First-principles data

baddeleyite-type hafnium(IV) oxide, (Mg_Hf + V_O) complex, O site surrounded by 3 Hf atoms averaging 2.08 Å away, m_tot(q = +2) = 0 μB, m_tot(q = +1) = 1 μB; HSE06 (remark: one charge is never the lowest (negative U); one vibration describes it poorly; such values missed their lab check); accepting-mode phonon energy ħΩ for charge state +2, along the +2/+1 configuration coordinate 75 meV; dimensionless Huang–Rhys coupling constant S for the defect relaxing in charge state +1 from its charge +2 geometry 130; accepting-mode phonon energy ħΩ for charge state +1, along the +2/+1 configuration coordinate 29 meV
baddeleyite (zirconium(IV) oxide), point defect Ir_Zr, μ_tot(q = +3) = 4 μB, μ_tot(q = +2) = 3 μB; DD-r2SCAN (remark: the spin is unsure; such values missed their lab check); accepting-mode phonon energy ħΩ for charge state +3, along the +3/+2 configuration coordinate 34 meV; energy released on relaxing charge state +2 from the equilibrium geometry of charge state +3 to its own 1.26 eV; dimensionless Huang–Rhys coupling constant S for the defect relaxing in charge state +2 from its charge +3 geometry 30; accepting-mode phonon energy ħΩ for charge state +2, along the +3/+2 configuration coordinate 37 meV; PL band width W(0 K) for electron capture by the +3 state 0.56 eV
indium gallium zinc oxide [P2/m], (Li_Zn + Sn_Ga) complex, ordered cations, spin moment of 1 μB in the +1 charge state and 0 μB in the 0 charge state; HISS (remark: such values missed their lab check); accepting-mode phonon energy ħΩ for charge state +1, along the +1/0 configuration coordinate 30 meV; energy released on relaxing charge state 0 from the equilibrium geometry of charge state +1 to its own 1.44 eV; dimensionless Huang–Rhys coupling constant S for the defect relaxing in charge state 0 from its charge +1 geometry 39; accepting-mode phonon energy ħΩ for charge state 0, along the +1/0 configuration coordinate 33 meV; PL band width W(0 K) for electron capture by the +1 state 0.55 eV
hexagonal gallium mononitride, (Al_Ga + Li_Ga) complex, μ_tot(q = +1) = 3 μB, μ_tot(q = 0) = 2 μB; HSE06 (remark: the same atoms are lower as another defect; the spin is unsure; such values missed their lab check); accepting-mode phonon energy ħΩ for charge state +1, along the +1/0 configuration coordinate 33 meV; energy released on relaxing charge state 0 from the equilibrium geometry of charge state +1 to its own 0.53 eV; dimensionless Huang–Rhys coupling constant S for the defect relaxing in charge state 0 from its charge +1 geometry 12; accepting-mode phonon energy ħΩ for charge state 0, along the +1/0 configuration coordinate 39 meV; PL band width W(0 K) for electron capture by the +1 state 0.30 eV